DFT results

With PET-OMAD-S (machine-learned potential), we obtain for ZnHgMgS₃ [Imm2] a softest optical mode frequency at q = 0 (negative if unstable) of 35.97 cm⁻¹.
Calculations on Hf5Hg [P4/mmm] with DFT-LDA yield a softest optical mode frequency at q = 0 (negative if unstable) of 57.67 cm⁻¹.
Calculations on Ga₂Ti₆As [P6̄2m] with DFT (PBEsol) yield a softest optical mode frequency at q = 0 (negative if unstable) of 122.4 cm⁻¹, a ρ_ab (phonon-limited, 300 K) of 139.5 uOhm cm, a phonon-limited resistivity along the c axis at 300 K of 21.72 uOhm cm, an electron-phonon coupling strength λ of 0.390 and an electron mean free path at 300 K of 3.297 nm.
Calculations on Ti₂HfSiC₄ [P3m1] (+1.6% biaxial strain in the (0001) plane) with DFT (PBEsol) yield a softest optical mode frequency at q = 0 (negative if unstable) of 83.89 cm⁻¹.
With SG4, we obtain for LaSc2Ga2 [I4/mmm] a softest optical mode frequency at q = 0 (negative if unstable) of 108.5 cm⁻¹.
Calculations on AlPt₂MgCa [I4̄m2] with HSE06 hybrid DFT yield a softest optical mode frequency at q = 0 (negative if unstable) of 95.49 cm⁻¹.
With DFT (PBEsol), we obtain for Cu₃AsSe₃S [R3m] (at 1 GPa) a softest optical mode frequency at q = 0 (negative if unstable) of 57.55 cm⁻¹.
With PET-OMat-S (machine-learned potential), we obtain for Ga₄HgZnAg₂Pr₂ [C222] a softest optical mode frequency at q = 0 (negative if unstable) of 39.51 cm⁻¹.
With DFT (PBEsol), we obtain for ZnSc₂GeN₄ [I4̄] (+0.8% biaxial strain in the (110) plane) a softest optical mode frequency at q = 0 (negative if unstable) of 169.8 cm⁻¹, an ε_∞ (isotropic average) of 6.675 and a zero-frequency electronic refractive index (directional average) of 2.584.
Calculations on AgYBa₂O₄ [P4/mmm] with HSE06 hybrid DFT yield a softest optical mode frequency at q = 0 (negative if unstable) of -44.37 cm⁻¹.
With PET-OMat-S+D3(BJ) (machine-learned potential), we obtain for VZrI₆ [P3̄1m] (remark: not the ground state) a softest optical mode frequency at q = 0 (negative if unstable) of 53.61 cm⁻¹.
Calculations on MoWO₆ [R3m] (-1% uniaxial strain along [0001]) with PET-MAD-S 1.6 (machine-learned potential) yield a softest optical mode frequency at q = 0 (negative if unstable) of -59.69 cm⁻¹.
With DFT (PBEsol), we obtain for LiO2Cl [Cmcm] (remark: doubtful: two programs disagree under PBEsol) a softest optical mode frequency at q = 0 (negative if unstable) of 50.23 cm⁻¹.
Calculations on GeSbSe₃ [R3̄] with SevenNet-l3i5+D3(BJ) (machine-learned potential) yield a softest optical mode frequency at q = 0 (negative if unstable) of 40.74 cm⁻¹.
Calculations on SnGaAg₂Sr [Imm2] with PET-OMAD-S (machine-learned potential) yield a softest optical mode frequency at q = 0 (negative if unstable) of 61.24 cm⁻¹.
Calculations on Ca₄BaO₅ [C2/m] with DFT (PBEsol) yield a softest optical mode frequency at q = 0 (negative if unstable) of 85.24 cm⁻¹, an ε_∞ (isotropic average) of 4.002 and a zero-frequency electronic refractive index (directional average) of 2.001.